Computed values

Calculations on Ti2CrIr2NiAl2 (P-4m2) with DFT (r2SCAN) (remark: doubtful) yield a ΔEf of -0.81 eV atom⁻¹.

With RPA@PBEsol, we obtain for LiCo3C (Pm-3m, No. 221) (remark: doubtful: it includes the strain energy of another functional's geometry) a ΔEf of 0.15 eV atom⁻¹.

Calculations on B2 YPd with hybrid DFT (HSE06) (remark: doubtful: it includes the strain energy of another functional's geometry) yield a ΔEf of -1.03 eV atom⁻¹. In experiments on YPd (phase not stated), the formation enthalpy is -190 kJ/mol, or -0.984 eV/atom (298 K, high temperature calorimetry).

With DFT (r2SCAN), we obtain for TiNb2Sn (P4_2/mmc, No. 131) a ΔEf of -0.25 eV atom⁻¹.